First-principles data

AlIn2Ga9N12 [P31m, #157] by DFT (PBE) => calculated band gap Eg 1.55 eV
In2AlSbAs2(11-20) surface [P3m1, #156], 4.4 Å thick layer by DFT (PBE) => specific surface energy 0.33 J/m^2
B20 cobalt monogermanide [P213, #198] by DFT (PBEsol) => enthalpy of formation -0.30 eV/atom
hexagonal diamond tin(10-10) surface, hydrogen-terminated film, 12.0 Å thick by DFT (r2SCAN) => IP 4.57 eV
SrMnSbF [P4/nmm], Fe substituting for Mn, 1 in 8 by DFT (PBEsol) => unit-cell parameter a 4.195 Å, unit-cell parameter c 9.361 Å, mean dopant–neighbour distance over the 8 closest atoms 2.790 Å, volumetric strain based on volume per atom -0.795 %
NiFe, (101)-oriented film, thickness ≈ 10 Å, Pt substituted for the outermost Fe by DFT (PBEsol) (remark: doubtful: the result may have an error that comes from the set-up or the analysis) => nearest-neighbour distance from a substitution site to the rest of the slab 2.483 Å
orthorhombic arsenic by PBE+D3 => density of states within about 0.2 eV of the Fermi energy 0.043 states/eV per atom
Zr3Si2(1 0 0) surface [P4/mbm, #127], 7.1 Å thick layer by DFT (PBE) => density of states within about 0.2 eV of the Fermi energy 1.118 states/eV per atom
ordered Cs0.25K0.75Cl [Pm-3m, #221], neutral point defect v_Cl (next to 6 K), periodic cell with 32 atoms by DFT (PBE) => M_tot per cell 1 Bohr magnetons, highest spin magnetic moment among all atomic sites 0.006 Bohr magnetons
Mg2GeSiO6 [R3], Bi substituting for Mg (site 2 of 2), 1 in 8 by DFT (PBE) => calculated maximum gap around the Fermi energy 3.267 eV, calculated E_LUMO − E_HOMO 0.000 eV
FeB-type hafnium monosilicide(0 0 1) surface [Pnma, #62], 7.8 Å thick layer by DFT (PBEsol) => density of states within about 0.2 eV of the Fermi energy 0.791 states/eV per atom
Li2PdIn [F-43m, #216], point defect Pb_In, sublattice concentration 1/8 by DFT (PBEsol) => unit-cell parameter a 6.322 Å, mean dopant–neighbour distance over the 8 closest atoms 2.765 Å, volumetric strain based on volume per atom 0.794 %